r2SCAN meta-GGA predicts that diffusion of the Ni vacancy in bulk Pnma NiSi (remark: this method missed its lab check) has an E<sub>mig</sub> of 2.12 eV.
RPBE on r²SCAN geometries predicts that Na<sub>i</sub> migration in IrO<sub>2</sub> [P4<sub>2</sub>/mnm, tetragonal] (remark: not checked against measurements) has a migration energy along [001] of 0.19 eV, an upper bound on the migration barrier for three-dimensional diffusion of 2.84 eV and a formation energy of the highest transition state for Na migration, referenced to bulk Na of 1.79 eV.
RPBE on r²SCAN geometries predicts that Sn<sub>i</sub> migration in ZrB<sub>2</sub> [P6/mmm, hexagonal] (remark: not checked against measurements; a lower path may be missing) has a migration barrier within the (001) plane of 3.45 eV, an upper bound on the migration barrier for three-dimensional diffusion of 6.30 eV and a migration barrier for purely interstitial diffusion, without occupying a host lattice site of 2.12 eV.
RPBE on r²SCAN geometries predicts that vacancy-mediated migration of Pd in AlOs [Pm-3m, cubic] (on Os's site, paired with a vacancy of Os) (remark: not checked against measurements; an upper bound; activation energies built on it missed their lab check) has an E<sub>m</sub> (3D) of 2.88 eV and a highest saddle-point energy for solute jumps, relative to the most stable solute–vacancy pair of 1.98 eV.
r2SCAN meta-GGA gives Pt<sub>i</sub> migration in Mo<sub>2</sub>C [Pbcn, orthorhombic] (axes a < c < b) (remark: not checked against measurements; a lower, disordered structure isn't counted) a migration energy along [001] of 0.95 eV, an E<sub>m</sub> (3D) of 1.78 eV and a formation energy of the highest transition state for Pt migration, referenced to bulk Pt of 6.36 eV.
DFT (PBEsol) gives diffusion of the pair of substitutional Cr and a vacancy on Al sites in bulk CsCl-type IrAl (remark: not checked against measurements) an E<sub>mig</sub> of 3.59 eV.
optB86b-vdW on r²SCAN geometries gives Au migration by the interstitial mechanism in VN [P-6m2] (remark: not checked against measurements) a migration barrier within the (001) plane of 1.33 eV, an E<sub>m</sub> (3D) of 1.47 eV and a formation energy of the highest transition state for Au migration, referenced to bulk Au of 16.76 eV.
RPBE on r²SCAN geometries predicts that Ga<sub>i</sub> migration in NbSi<sub>2</sub> [P6<sub>2</sub>22, hexagonal] (remark: not checked against measurements) has a migration energy along [001] of 0.60 eV, an E<sub>m</sub> (3D) of 0.65 eV and a formation energy of the highest transition state for Ga migration, referenced to bulk Ga of 4.15 eV.